DFT results

hybrid DFT (HSE06) predicts that a Rb atom occupying a Cs lattice site (Rb_Cs) in cesium gadolinium sulfide CsGdS2 (No. 166) (substitution level 1/7) (remark: doubtful: it includes the strain energy of another functional's geometry) has a substitution energy E_sub of -0.02 eV.
DFT (r2SCAN) predicts that Zr substituting for W in WP2 (Cmc21) (1 in 12) has a substitution energy E_sub of -1.17 eV.
DFT (PBEsol) gives a N atom occupying an O lattice site (N_O) (next to 1 Fe and 1 Mn) in strontium manganese iron oxide Sr3MnFeO7 (No. 107) (substitution level 1/28) a substitution energy E_sub of 4.10 eV.
DFT (r2SCAN) predicts that a W atom occupying a Hf lattice site (W_Hf) in hafnium oxide HfO2 (No. 29) (substitution level 1/8) (remark: doubtful) has a substitution energy E_sub of 6.28 eV.
PET-MAD-S 1.6 (machine-learned potential) predicts that a Sb atom occupying a Si lattice site (Sb_Si) (site 4 of 8) in ordered Hf0.375Ti0.625Si (No. 6) (substitution level 1/16) has a substitution energy E_sub of 1.90 eV.
r2SCAN+D3(BJ)-ATM gives an O atom occupying a P lattice site (O_P) (site 4 of 4) in ordered NbAs0.375P0.625 (No. 38) (substitution level 1/10) a substitution energy E_sub of -0.22 eV.
DFT (r2SCAN) gives P substituting for Ga in hexagonal InGaO3 (P63/mmc) (1 in 6) a substitution energy E_sub of 3.67 eV.
DFT (r2SCAN) predicts that a Cu atom occupying a Ru lattice site (Cu_Ru) (site 3 of 3) in calcium ruthenium cobalt boride Ca2Ru3CoB4 (No. 115) (substitution level 1/12) has a substitution energy E_sub of 0.38 eV.
MS1 predicts that a N atom occupying an O lattice site (N_O) in lanthanum titanium oxide LaTiO3 (No. 167) (substitution level 1/18) (remark: doubtful: it includes the strain energy of another functional's geometry) has a substitution energy E_sub of 2.12 eV.
DFT (r2SCAN) gives Ni substituting for Co in Ru3CoRh2Al6 (Cmmm) (1 in 4) a substitution energy E_sub of -0.50 eV.
WC predicts that Bi substituting for S in SrCuSF (P4/nmm) (1 in 8) (remark: doubtful: it includes the strain energy of another functional's geometry) has a substitution energy E_sub of 3.05 eV.
hybrid DFT (HSE06) predicts that a Li atom occupying a Ga lattice site (Li_Ga) (5-fold site) in intermetallic Sr2MgGa3Al4 (No. 21) (substitution level 1/9) has a substitution energy E_sub of 0.81 eV.